DFT results

Task: estimate the PET-OMat-S (machine-learned potential) result for a neutral vacancy on the Ba sublattice (V_{Ba}) (site 1 of 2) in HfSc2Ba3O9 (P-3m1, no. 164) (30-atom supercell, referenced to the pure elements).
Answer: formation energy 8.49 eV

Q: What does vdW-DF2 give for a neutral Zn vacancy (site 2 of 2) in Pd5AgZn4 (P4/mmm) (40-atom cell, from the pure elements) (remark: doubtful: it includes the strain energy of another functional's geometry)?
A: The formation energy is 0.31 eV.

Task: estimate the GGA-PBEsol result for a neutral vacancy on the Sb sublattice (V_{Sb}) in ordered GaP0.75Sb0.25 (I-42m, no. 121) (32-atom supercell, referenced to the pure elements).
Answer: formation energy 2.86 eV

Q: What does HSE give for a neutral Fe-on-Si antisite defect (Fe_{Si}) in Al3FeZr3Si2 (P31m, no. 157) (27-atom supercell, referenced to the pure elements) (remark: doubtful: it includes the strain energy of another functional's geometry)?
A: The formation energy is 2.23 eV.

Task: estimate the GGA-PBEsol result for a neutral Au vacancy (site 2 of 3) in Ca2Au4Ga3Sn (P-4m2) (30-atom cell, from the pure elements) (remark: doubtful: it relaxed to a cell whose proportions differ from the given one's by over 8%).
Answer: formation energy 1.08 eV

Q: What does SevenNet-l3i5 (machine-learned potential) give for a neutral Ir-on-Ti antisite defect (Ir_{Ti}) (next to 5 Ir and 7 Ti) in Ir3Ti4 (P63/m, no. 176) (28-atom supercell, Ti-rich conditions)?
A: The formation energy is 1.10 eV.

Task: estimate the GGA-PBEsol result for a neutral vacancy on the Al sublattice (V_{Al}) in AlZnTi2 (P4/mmm, no. 123) (32-atom supercell, referenced to the pure elements).
Answer: formation energy 3.00 eV

Q: What does r²SCAN give for a neutral vacancy on the Cu sublattice (V_{Cu}) (site 1 of 2) in Cu3Pd2 (C2/m, no. 12) (30-atom supercell, Cu-rich conditions)?
A: The formation energy is 1.20 eV.

Task: estimate the HSE result for a neutral Co-on-In antisite defect (Co_{In}) in In3CoY8 (P63mc, no. 186) (24-atom supercell, referenced to the pure elements) (remark: doubtful: it includes the strain energy of another functional's geometry).
Answer: formation energy 2.73 eV

Task: estimate the AM05 result for a neutral H interstitial in SrSbAsO6 (P312) (27-atom cell, from the pure elements) (remark: doubtful: it includes the strain energy of another functional's geometry).
Answer: formation energy 1.13 eV

Task: estimate the GGA-PBEsol result for a neutral vacancy on the Ga sublattice (V_{Ga}) (next to 4 P) in Ga2NP (P-4m2, no. 115) (32-atom supercell, referenced to the pure elements) (remark: doubtful).
Answer: formation energy 2.46 eV

Task: estimate the LDA result for a neutral vacancy on the Al sublattice (V_{Al}) (6-fold site) in Al7Cu2Sc3 (C2/m, no. 12) (36-atom supercell, referenced to the pure elements) (remark: doubtful: it includes the strain energy of another functional's geometry).
Answer: formation energy 1.86 eV